RhRuLaB2 [F222]
functional: r2SCAN
shear modulus: 60.5 GPa
Young's modulus: 163 GPa
Poisson ratio: 0.34
density: 8.00 g/cm³
hydrostatic bulk modulus: 174 GPa
universal anisotropy index: 0.64

TlHSO4 [P21/m]
functional: r2SCAN
field gradient Vzz (Tl): -2.98 ×10²¹ V/m²
field gradient's asymmetry (Tl): 0.33
field gradient Vzz (H): 0.45 ×10²¹ V/m²
field gradient's asymmetry (H): 0.81
quadrupole coupling size (H): 0.031 MHz
highest NQR line (H): 0.030 MHz

Mg11La3 [Immm]
functional: r2SCAN
mean Bader basin volume (La): 31.1 Å³
mean Bader basin volume (Mg): 25.5 Å³

ThS2Cl2 [C2/m]
functional: r²SCAN+rVV10
hole mass (along [101]): 0.83 m_e
hole mass (at 2° from [10−1]): 20 m_e

MoNb5Ta2 [I4/mmm]
functional: r2SCAN
field gradient Vzz (Ta): 2.92 ×10²¹ V/m²
field gradient's asymmetry (Ta): 0.00
quadrupole coupling size (Ta): 224 MHz
highest NQR line (Ta): 48.0 MHz
field gradient Vzz (Mo): -1.17 ×10²¹ V/m²
field gradient's asymmetry (Mo): 0.00

Bi4AgRhLa2 [P-4m2]
functional: r²SCAN+rVV10
mean Bader basin volume (La): 23.3 Å³
mean Bader basin volume (Rh): 21.8 Å³
mean Bader basin volume (Ag): 19.5 Å³
mean Bader basin volume (Bi): 32.6 Å³

ZnMg14CaO16 [Pmmm]
functional: r²SCAN + spin-orbit coupling
valence spin splitting: 0.00 meV
valence spin splitting coefficient α: 0.00 eV Å
conduction spin splitting: 0.00 meV
conduction spin splitting coefficient α: 0.00 eV Å

CuPdMgSc [F-43m]
functional: r2SCAN
colour CIELAB (L*): 72
colour CIELAB (a*): 13
colour CIELAB (b*): 6
colour CIELAB (C*): 15